Q: What does r2SCAN, of the electrons alone, at long wavelengths give for CaLaNSe (R3m)?
A: The index of refraction is 2.571 and the n_max − n_min is 0.106.

Task: estimate the r2SCAN, of the electrons alone, at long wavelengths result for CaAlSiO4(OH) (P212121).
Answer: index of refraction 1.730 and n_max − n_min 0.022

Q: What does r2SCAN, of the electrons alone, at long wavelengths give for ThGeMoO7 (#160)?
A: The index of refraction is 1.615 and the n_max − n_min is 0.006.

Task: estimate the r2SCAN, of the electrons alone, at long wavelengths result for β-Mg3As2 (P-3m1).
Answer: index of refraction 2.981 and n_max − n_min 0.153

Q: What does r2SCAN, of the electrons alone, at long wavelengths give for RbScS2 (R-3m)?
A: The index of refraction is 2.260 and the n_max − n_min is 0.309.

Task: estimate the r2SCAN, of the electrons alone, at long wavelengths result for Sr4Ga3Al3O12Te (#218).
Answer: index of refraction 1.728 and n_max − n_min 0.000

Q: What does r2SCAN, of the electrons alone, at long wavelengths give for CsTaMoO6 (Ima2)?
A: The index of refraction is 2.155 and the n_max − n_min is 0.141.

Q: What does r2SCAN, of the electrons alone, at long wavelengths give for Hf2ON2 (Immm)?
A: The index of refraction is 2.529 and the n_max − n_min is 0.520.

Task: estimate the r2SCAN, of the electrons alone, at long wavelengths result for SrZnOSe (#186).
Answer: index of refraction 2.190 and n_max − n_min 0.232

Task: estimate the r2SCAN, of the electrons alone, at long wavelengths result for Na2SrSnS4 (#121).
Answer: index of refraction 2.053 and n_max − n_min 0.035

Task: estimate the r2SCAN, of the electrons alone result for LiScSe2 (#59).
Answer: index of refraction 2.699 and n_max − n_min 0.311

Q: What does r2SCAN, of the electrons alone give for K2ZnSnSe4 (#121)?
A: The index of refraction is 2.296 and the n_max − n_min is 0.345.

Task: estimate the r2SCAN, of the electrons alone, at long wavelengths result for BeAs2O6 (#5).
Answer: index of refraction 1.732 and n_max − n_min 0.048

Q: What does r2SCAN, of the electrons alone, at long wavelengths give for Ba2PdZrO6 (#225)?
A: The index of refraction is 2.536 and the n_max − n_min is 0.000.

Q: What does HSE06, of the electrons alone, at long wavelengths give for Na2TiO3 (#12)?
A: The index of refraction is 1.848 and the n_max − n_min is 0.299.

Q: What does r2SCAN, of the electrons alone, at long wavelengths give for Ti3O2S4 (#12)?
A: The index of refraction is 3.176 and the n_max − n_min is 1.474.